rhombohedral CrCo7As24 (space group R-3) by r2SCAN meta-GGA => compression modulus 117 GPa
Sr2MgF6 (space group I4/mmm) by r2SCAN+rVV10 => compression modulus 76 GPa